At the GGA-PBEsol level, ZnTa3S6 (P63/mcm) shows a density ρ of 7.37 g/cm³, a ΔE vs. competing phases of 23 meV atom⁻¹ and a density of states at the Fermi level of 0.29 per eV per atom.
According to r²SCAN, the (001) surface of scheelite-type SrMoO4 (I41/a) has a valence band maximum below the vacuum level of 7.4 eV.
At the r²SCAN level, Sr16Ta7MoO24N7F (Pm) shows a highest magnetic moment on any atom of 1.31 Bohr magnetons, a magnetization of 0.00 T and an energy of the lowest non-ferromagnetic order relative to the ferromagnetic state of -14 meV per magnetic atom.
According to r²SCAN, without spin-orbit coupling, over all directions, Al6Ag2AsP3S4 (Pm) has a CBM effective mass of 0.47 m_0.